Simulation summary

TiB2 [P6/mmm, hexagonal], calcium diffusing by the vacancy mechanism, replacing titanium, with a titanium-site vacancy as its partner; PBEsol on r²SCAN geometries (remark: the same calculation in r2SCAN missed its lab check; may not be converged with the cell's size); activation energy of diffusion at a fixed vacancy concentration 6.20 eV